{"formula": "hafnium oxide HfO2", "sg": "P4_2/nmc", "xc": "TPSS", "remark": "doubtful: it includes the strain energy of another functional's geometry", "energy relative to the Pca21 structure [meV/atom]": 26.20}